Calculated properties

compound  symmetry  system  method  remark  result
RbNaMnH6  F-43m  -  PBEsol  -  lowest optical phonon frequency at Γ (imaginary shown as negative) -286.1 cm⁻¹
Li2Ba2PBi  P-6m2  -  WC  doubtful: it includes the strain energy of another functional's geometry  formation energy from the elements -0.88 eV per atom
Ti2Ta2Nb2C3  C2/m  -0.75% biaxial strain in the (001) plane  r2SCAN  -  lattice constant a 10.82 angstrom; b 3.107 angstrom; lattice parameter c 7.576 angstrom; ρ_calc 9.234 g cm⁻³; ⟨dNN⟩ 2.146 angstrom; distance from tantalum to the closest atom in its first coordination shell 2.170 angstrom
HfZr₂C₂  P3m1  -  PBEsol  -  atomic volume 15.2 Å^3/atom
Ti₅Mg₄  I4/mmm  -  PBEsol  -  atomic volume 18.5 Å^3/atom
Ga6P2AsSb3  P3m1  -  r2SCAN  -  lattice constant a 4.113 angstrom; lattice parameter c 20.39 angstrom; ρ_calc 5.118 g cm⁻³; ⟨dNN⟩ 2.476 angstrom
Co₃Ni  I4/mmm  under an applied pressure of 2 GPa  PBEsol+DMFT  -  largest screened d-shell local moment in the paramagnetic phase 0.807 Bohr magnetons; maximum equal-time d-shell moment 1.620 Bohr magnetons; quasiparticle mass renormalization 2.272
HgZn2Te3  Cm  Cm order  LDA  doubtful: it includes the strain energy of another functional's geometry  ΔE relative to the Cc configuration 7.743 meV per atom